{"formula": "monoclinic Au2Ag3Pt2", "sg": "C2/m", "xc": "r2SCAN", "volume per atom [Å^3/atom]": 17}
{"formula": "orthorhombic Mg2O3H3Cl", "sg": "Pnma", "xc": "r2SCAN", "volume per atom [Å^3/atom]": 11}